compound; space group; theory; energy difference ΔE vs. the rock salt (B1) structure [meV per atom]
Bi1 Te1; F-43m; OFR2; 328.1